{"formula": "orthorhombic Fr₂GeAs₂", "sg": "Ibam", "xc": "PET-MAD-S 1.6 (machine-learned potential)", "mean atomic volume [A^3/atom]": 38}